First-principles data

Q: What does vdW-DF-C09 give for Mo₁₂AlTi (No. 10)?
A: The density of states within about 0.4 eV of the Fermi energy is 0.629 states/eV per atom.

Task: estimate the PET-OMat-S (machine-learned potential) result for FeIrCaGe₂ (No. 119).
Answer: formation energy from the elements -0.5 eV atom⁻¹

Task: estimate the r2SCAN meta-GGA result for the (101) surface of Ru2CoAl3 (P4/mmm) (11.1 Å film).
Answer: density of states within about 0.2 eV of the Fermi energy 0.657 states/eV per atom

Task: estimate the r2SCAN meta-GGA result for a zinc dopant on an aluminum site (next to 2 Al and 10 Ni) in Al₃Ni₁₃ (No. 38) (1 out of 6) (remark: doubtful).
Answer: ΔE_sub 0.9 eV

Q: What does DFT (PBEsol) give for the (101̄1) surface of AlP₃ (No. 166) (film thickness 10.2 Å)?
A: The electron affinity (EA) is 4.1 eV.

Task: estimate the DFT (PBEsol) result for Cu₂AgLiBa₂As₄ (No. 115).
Answer: cell volume per atom 20 Å³ per atom

Task: estimate the PET-MAD-S 1.6+D3(BJ) (machine-learned potential) result for SbSeCl (No. 12).
Answer: cell volume per atom 27 Å³ per atom

Q: What does HSE06 hybrid DFT give for the (112̄0) surface of SnInAg (No. 160) (film thickness 6.7 Å) (remark: doubtful)?
A: The density of states within about 0.2 eV of the Fermi energy is 0.209 states/eV per atom.

Task: estimate the DFT-LDA result for SnSi₃Ge₄C₈ (No. 42) (remark: doubtful: it includes the strain energy of another functional's geometry).
Answer: E_mix (ref. SiGeC₂ and SnGeC₂, both P4̄m2) 10.66 meV/atom

Q: What does HSE12s give for Pt₄Fe (No. 87)?
A: The theoretical band gap is 0.0 eV.

Q: What does r2SCAN+rVV10 give for CoWGe (No. 189) (remark: doubtful: it includes the strain energy of another functional's geometry)?
A: The formation energy from the elements is 0.1 eV atom⁻¹.

Q: What does BLYP+D3 give for LiNa₇O₈ (No. 12) (remark: doubtful: it includes the strain energy of another functional's geometry)?
A: The E_mix (ref. LiO and NaO, both P63/mmc) is 41.91 meV/atom.

Task: estimate the r2SCAN+D3(BJ)+SOC result for the neutral tin self-interstitial in Sn₂AlMgSr (No. 119) (supercell size: 45 atoms, reference: pure elements) (remark: doubtful: it includes the strain energy of another functional's geometry).
Answer: E_f 1.7 eV

Task: estimate the r2SCAN meta-GGA result for a silver dopant on a platinum site (site 3 of 3) in Pt₃VTiSi₅ (No. 156) (1 out of 9).
Answer: density of states within about 0.4 eV of the Fermi energy 0.533 states/eV per atom, spin polarization around the Fermi energy 16.22 % and maximum spin magnetic moment on a single atom 1.699 Bohr magnetons

Task: estimate the PBEsol+U+D3(BJ) result for the (100) surface of Li5CuO4 (P-1) (9.9 Å film) (remark: doubtful: it includes the strain energy of another functional's geometry).
Answer: surface energy 1.2 J m-2

Q: What does r2SCAN meta-GGA give for the (100) surface of Ni₂UP₂ (No. 139) (film thickness 3.7 Å)?
A: The total magnetic moment per atom is 0.6 μB per atom.

Task: estimate the r2SCAN meta-GGA result for a gold dopant on an aluminum site in alumina (No. 60) (1 out of 16).
Answer: total magnetization of the cell 2 Bohr magnetons and maximum spin magnetic moment on a single atom 0.886 Bohr magnetons

Q: What does DFT-LDA give for a zirconium dopant on a strontium site in cubic strontium titanate (25% Zr-doped) (remark: doubtful: the moment doesn't fit the electron count, so bands are partly filled on this k-mesh)?
A: The theoretical width of the largest electronic gap close to E_F is 2.458 eV and the theoretical energy of the lowest unoccupied state relative to the highest occupied state is 0.000 eV.
In experiments on undoped SrTiO3 (cubic perovskite, Pm-3m), the band gap is 3.1 eV.

Task: estimate the AM05 result for a neutral Zn-on-Sn antisite in ZnSnSi2O7 (C2/c) (44-atom cell, from the pure elements) (remark: doubtful: it includes the strain energy of another functional's geometry).
Answer: E_f 4.3 eV

Task: estimate the DFT (PBEsol) result for an indium dopant on a thallium site in TlPdY (No. 157) (1 out of 9).
Answer: density of states within about 0.4 eV of the Fermi energy 0.612 states/eV per atom

Q: What does r2SCAN meta-GGA give for the (010) surface of Cd₂Tl₃I₇ (No. 55) (film thickness 7.4 Å)?
A: The theoretical band gap is 2.6 eV.

Q: What does optB88-vdW give for a tantalum dopant on a hafnium site in hafnium tritelluride (No. 11) (1 out of 8)?
A: The density of states within about 0.4 eV of the Fermi energy is 0.285 states/eV per atom.

Task: estimate the r2SCAN+D3(BJ)-ATM result for SrO2 (Immm).
Answer: theoretical band gap 2.7 eV

Task: estimate the vdW-DF2 result for a neutral magnesium-on-gallium antisite in GaYMgS₄ (No. 74) (28-atom supercell).
Answer: reflectance R at λ = 589 nm 19.20 %, refractive index at a wavelength of 589 nm 2.557, extinction coefficient at 589 nm 0.078, refractive index at a wavelength of 193 nm 2.515 and extinction coefficient at 193 nm 1.648

Task: estimate the DFT (PBEsol) result for a (100) slab of Rh₂BaGeP (~8 Å thick).
Answer: density of states within about 0.2 eV of the Fermi energy 0.520 states/eV per atom

Task: estimate the HSE06 hybrid DFT result for a germanium dopant on an indium site (site 1 of 5) in AlIn₅P₄Sb₂ (No. 1) (1 out of 20).
Answer: theoretical width of the largest electronic gap close to E_F 0.639 eV and theoretical energy of the lowest unoccupied state relative to the highest occupied state 0.000 eV

Task: estimate the r2SCAN+SOC result for Mo3B2 (P4/mbm).
Answer: density of states within about 0.4 eV of the Fermi energy 0.481 states/eV per atom

Task: estimate the r2SCAN meta-GGA result for Cd substituting for Ag in SrAg2Al5 (Immm) (1 in 8).
Answer: lattice constant a 4.187 Å, length of lattice vector b 7.508 Å, cell parameter along the c axis 10.18 Å, avg. dopant–NN distance (7 neighbors) 2.764 Å and change in average atomic volume 0.869 %

Q: What does SOGGA give for a germanium dopant on an antimony site (site 1 of 2) in In₆NPSb₄ (No. 25) (1 out of 8)?
A: The density of states within about 0.4 eV of the Fermi energy is 0.204 states/eV per atom.

Task: estimate the r2SCAN meta-GGA result for a bismuth dopant on an antimony site (next to 1 Al and 3 In) in AlIn₃PSb₃ (No. 160) (16.7% Bi-doped) (remark: doubtful: the average over energy may be far from the value at the Fermi level itself, and can even change the other way).
Answer: density of states within about 0.4 eV of the Fermi energy 0.042 states/eV per atom

Task: estimate the r2SCAN meta-GGA result for a thallium dopant on an aluminum site in AlNi₂Ti (No. 194) (1 out of 8).
Answer: density of states within about 0.4 eV of the Fermi energy 0.637 states/eV per atom

Task: estimate the r2SCAN+D3(BJ)-ATM result for InScLa₂O₆ (No. 14) (remark: doubtful).
Answer: hole effective mass (harmonic mean over directions) 1.336 mₑ